r2SCAN ΔSCF on r2SCAN+rVV10 geometries gives a C atom (in a molecule with no bond to the surface; bonded to 2 H and 2 C; C-C 1.48 to 1.52 Å) of intact adsorbed butanal on amorphous SiO2 surface at a coverage of 4.1 OH per nm² (adsorption density 0.69 nm⁻²) (remark: its lab check passed, but had no case like this; one small patch, and a learned potential made the glass; the surface is metastable, as it has a lower form; at best metastable, as a reacted form is lower) a core-level C 1s binding energy (from the vacuum level of the adsorbate-free surface, calibrated to one measured line) of 290.89 eV.